Calculated properties

[QSGW with the vertex] Ba2InSbO6 (space group Fm-3m): band gap by QSGW with the vertex = 4.09 eV, least direct gap by QSGW with the vertex = 4.09 eV
[QSGW with the vertex] rock salt calcium polonide: band gap by QSGW with the vertex = 3.01 eV, least direct gap by QSGW with the vertex = 3.10 eV